Calculated properties

Crystal	Space group	Method	Absorption of a small sphere in water (400 to 700 nm) [μm²/μm³]	Absorption of a small sphere in water (700 to 1350 nm) [μm²/μm³]
HfAgIn	Pmmn	r2SCAN meta-GGA	16	7.0
quadruple perovskite PrCu3Mn4O12	Im-3	r2SCAN+U	7.7	4.2
Mg12InGa6	R-3	r2SCAN meta-GGA	5.5	1.6
RuSbP	P21/c	r2SCAN meta-GGA	9.1	7.9
La6AgGa5	Immm	r2SCAN meta-GGA	17	4.1
Pr2Zn6Ge3	P-62m	r2SCAN meta-GGA	8.4	2.2
WRh6Sn	P4/mmm	r2SCAN meta-GGA	7.5	2.4
Ru2RhGa3	Cmmm	r2SCAN meta-GGA	17	10
NdCu2Si2	I4/mmm	r2SCAN meta-GGA	15	6.7
Zr2Ta2Ru	I4/mmm	r2SCAN meta-GGA	13	5.0
Hf4RhGa3	Pmm2	r2SCAN meta-GGA	18	5.0
Pt9In2Bi	P4/mmm	r2SCAN meta-GGA	9.8	2.2
LaIr2Si	I41/amd	r2SCAN meta-GGA	13	3.9
Pd2ZrSb	P63/mmc	r2SCAN meta-GGA	12	5.3
LaZn4Ge3	P4/mmm	r2SCAN meta-GGA	12	3.4
RhPd3Pt4	I4/mmm	r2SCAN meta-GGA	11	2.0